First-principles data

Formula	Symmetry	Functional	Result
InAu4La	F-43m, No. 216	DFT-r2SCAN	La 5d partial density of states at the Fermi level per eV per La atom 0.22; La 4f partial density of states at the Fermi level per eV per La atom 0.034; Au 5d partial density of states at the Fermi level per eV per Au atom 0.030; In 5s partial density of states at the Fermi level per eV per In atom 0.058; In 5p partial density of states at the Fermi level per eV per In atom 0.25
rutile-type OsO2	-	DFT-HSE06	calculated energy gap 0.0 eV
brezinaite (Cr3S4)	C2/m	DFT-r2SCAN	net magnetization 0.0 μ_B/atom
La4PdTe3	P2/c	r2SCAN+rVV10	formation energy from the elements -1.5 eV atom⁻¹
LaCu2Ga3	P6/mmm	DFT-r2SCAN	average La Bader charge 1.43 e; average Cu Bader charge -0.34 e; average Ga Bader charge -0.25 e
ZnRb3F7	P4/mbm, No. 127	DFT-HSE06	magnitude of the largest Zn magnetic moment within atomic spheres 0.41 μ_B; magnitude of the largest F magnetic moment within atomic spheres 0.26 μ_B
Al3Cu2CoHf3	P-62m, No. 189	DFT-r2SCAN	5d orbital population per Hf atom (occupied states) 3.1; barycentre of the filled part of the Hf 5d band referenced to the Fermi energy -2.08 eV; 3d orbital population per Co atom (occupied states) 8.0; barycentre of the filled part of the Co 3d band referenced to the Fermi energy -1.65 eV; 3d orbital population per Cu atom (occupied states) 9.6; barycentre of the filled part of the Cu 3d band referenced to the Fermi energy -3.66 eV
Cu2Mg3(PO4)3	C2/c	DFT-r2SCAN	shortest P–O bond length 1.53 angstrom; shortest Cu–O bond length 1.88 angstrom; shortest Mg–O bond length 2.01 angstrom
Zn2Ca3Ge4	C2/m, No. 12	DFT-r2SCAN	L* value 75; a* 2; CIELAB yellow-blue coordinate b* -7; CIELAB chroma C* 7
zinc blende BiIn	-	r2SCAN+rVV10	compression modulus 38 GPa
In2NbTi3	P4/mmm, No. 123	DFT-r2SCAN	L* value 77; a* -1; CIELAB yellow-blue coordinate b* 4; CIELAB chroma C* 4
LaMg2Ga6	P6/mmm	DFT-r2SCAN	calculated energy gap 0.0 eV
Pu2Cs2O7	C2/m, No. 12	DFT-r2SCAN	Pu local moment 1.74 μ_B
SrBa2As2	P21/c, No. 14	r2SCAN+rVV10	E_hull 38 meV per atom; cohesive energy Ec 3.82 eV atom⁻¹; density 4.57 g/cm3
MgPt4Ge2	P42/mnm	DFT-r2SCAN	real permittivity ε′ at 633 nm -1.1; imaginary part of the dielectric function at 633 nm 20
Cr2TaB4	Immm, No. 71	DFT-r2SCAN	magnitude of the spin contribution to the chromium magnetic moment in the presence of SOC 1.64 μ_B